compound  symmetry  case  theory  remark  isotropic ²⁷Al hyperfine coupling a [MHz]  axial ²⁷Al hyperfine coupling b (A∥ = a + 2b) [MHz]
α-alumina  R3̄c, no. 167  rhenium substituting for aluminum, charge +1, spin 3/2, about C3 symmetry, nucleus: Al with 6 O at 1.82 to 2.01 Å, 2.87 Å from the atom with the most spin, mean of 3 alike  PBEsol on HSE06 geometries  the isotropic part lacks core polarization  7.28  0.80
aluminum nitride  -  ruthenium substituting for aluminum, charge 0, spin 1/2, about C1 symmetry, nucleus: Al with 4 N at 1.88 to 1.89 Å, 3.15 Å from the atom with the most spin  HSE06 hybrid DFT  the isotropic part lacks core polarization  15.6  0.98